Computed values

* Mn₃ZnC [Pm-3m, #221]: GGA-PBEsol crystallographic density Dx 7.380 g cm⁻³, average nearest-neighbour interatomic distance 2.053 Å, lattice parameter a 3.791 Å, mean Mn-site bond distance (CN = 2) 1.896 Å; vs experiment: a = 3.924 Å (cubic, 298 K)
* Mo₂Pt₂Cu [I4mm, #107]: GGA-PBE crystallographic density Dx 14.50 g cm⁻³, average nearest-neighbour interatomic distance 2.715 Å, lattice parameter a 2.737 Å, lattice constant c 19.75 Å, mean Pt-site bond distance (CN = 12) 2.768 Å
* AgS₃ [Im-3m, #229]: GGA-PBE crystallographic density Dx 4.823 g cm⁻³, average nearest-neighbour interatomic distance 2.599 Å, lattice parameter a 5.199 Å, mean S-site bond distance (CN = 6) 2.599 Å
* ZnIn₂O₄ [I4/mmm, #139]: GGA-PBEsol crystallographic density Dx 7.171 g cm⁻³, average nearest-neighbour interatomic distance 1.968 Å, lattice parameter a 3.818 Å, lattice constant c 11.41 Å, average first-shell bond length around the In site 2.011 Å
* HfZrTa₂S₈ [P2/m, #10]: PBE+D3(BJ) crystallographic density Dx 6.156 g cm⁻³, average nearest-neighbour interatomic distance 2.502 Å, lattice parameter a 6.008 Å, unit-cell edge length b 3.470 Å, lattice constant c 11.49 Å, cell angle beta (conventional cell) 90.02 °
* GaN [R-3m, #166]: GGA-PBEsol crystallographic density Dx 5.860 g cm⁻³, average nearest-neighbour interatomic distance 1.744 Å, lattice parameter a 3.147 Å, lattice constant c 16.60 Å, mean N-site bond distance (CN = 4) 1.863 Å; vs experiment: GaN (zincblende, wurtzite): density 6.1 g/cm³ (300 K)
* Si₇C [P-43m, #215]: GGA-PBE crystallographic density Dx 2.461 g cm⁻³, average nearest-neighbour interatomic distance 2.142 Å, lattice parameter a 5.202 Å, mean C-site bond distance (CN = 4) 2.024 Å
* Mg₂PTe₂ [P6₃/mmc, #194]: PBE+D3(BJ) crystallographic density Dx 4.806 g cm⁻³, average nearest-neighbour interatomic distance 2.767 Å, lattice parameter a 3.843 Å, lattice constant c 18.09 Å, mean P-site bond distance (CN = 6) 2.631 Å
* MgZn2Se3 [P3m1]: GGA-PBEsol crystallographic density Dx 4.590 g cm⁻³, average nearest-neighbour interatomic distance 2.461 Å, lattice parameter a 4.048 Å, lattice constant c 19.99 Å, mean Se-site bond distance (CN = 4) 2.486 Å
* Al₃N₂P [P3m1, #156]: GGA-PBEsol crystallographic density Dx 2.924 g cm⁻³, average nearest-neighbour interatomic distance 1.969 Å, lattice parameter a 3.328 Å, lattice constant c 16.57 Å, average first-shell bond length around the Al site 1.964 Å
* Ge₂InGaTe₅ [P3m1, #156]: rev-vdW-DF2 crystallographic density Dx 6.311 g cm⁻³, average nearest-neighbour interatomic distance 2.888 Å, lattice parameter a 4.196 Å, lattice constant c 16.70 Å, mean In-site bond distance (CN = 6) 3.017 Å
* rock-salt KCl: GGA-PBE crystallographic density Dx 1.905 g cm⁻³, average nearest-neighbour interatomic distance 3.191 Å, lattice parameter a 6.382 Å, mean K-site bond distance (CN = 6) 3.191 Å; vs experiment: density 1.98 g/cm³ (specific gravity), a = 6.29 Å (face-centered cubic, powder)